{"formula": "SnPb4S4Se", "sg": "R3m", "xc": "LDA", "remark": "doubtful: the gap is so narrow that the bands may be crossed or inverted", "computed electronic band gap [eV]": 0.09}
{"formula": "gray As", "sg": "R-3m", "case": "-1.2% uniaxial strain along [1-100]", "xc": "LDA", "total energy per atom referenced to zero strain [meV/atom]": 0.994, "uniaxial stress σ (positive in tension) [GPa]": -1.239}
{"formula": "tetragonal Mo2N", "case": "biaxially strained by +1% in the (001) plane", "xc": "r2SCAN", "(001) out-of-plane strain [%]": -1.047}
{"formula": "Li2BaS2", "sg": "P-3m1", "xc": "PBEsol", "bulk modulus B [GPa]": 42}
{"formula": "IrRhO4", "sg": "Cmmm", "case": "strained +3.38% in shear between [100] and [001]", "xc": "RPBE+SOC", "mean density of states in a window of roughly ±0.2 eV centred on E_F [states/eV per atom]": 0.501}
{"formula": "Ga2InN3", "sg": "P3m1", "xc": "LDA", "mean atomic volume [Å^3/atom]": 12.4}
{"formula": "Ti2CaBaO6", "sg": "P4/mmm", "case": "biaxially strained by -1.6% in the (110) plane", "xc": "PBE", "unit cell dimension a [Å]": 3.940, "lattice parameter c [Å]": 7.763, "theoretical density [g/cm^3]": 5.087, "mean NN distance [Å]": 2.097, "minimum first-shell distance around Ti [Å]": 1.881, "d_max from Ti to its first coordination shell [Å]": 2.001}
{"formula": "CoFe3", "sg": "Cmmm", "case": "+1.5% axial strain along [001] at fixed cross-section", "xc": "LDA", "mean density of states in a window of roughly ±0.2 eV centred on E_F [states/eV per atom]": 1.297, "average Fermi velocity [10⁵ m/s]": 2.746, "spin polarisation of the electronic states near the Fermi level [%]": -6.87, "largest single-site spin moment (m_max) [Bohr magnetons]": 2.172, "total energy per atom referenced to zero strain [meV/atom]": 2.224, "uniaxial stress σ (positive in tension) [GPa]": 5.275}